Simulation summary

WC run on rhombohedral bismuth ferrite (R3c, No. 161), biaxially strained by +2% in the (11-20) plane, cell otherwise fixed finished: net spin moment = 0.00 μB/atom [expt.: BiFeO3 (perovskite): saturation moment per atom = 0.01 μB (in a saturating field, 5 K, weak ferromagnetism of canted antiferromagnet, epitaxial film, SQUID magnetometry)]
r²SCAN+D3(BJ)+SOC run on CI3F3Si (C2/m, No. 12) finished: electron effective mass = 1.16 m_e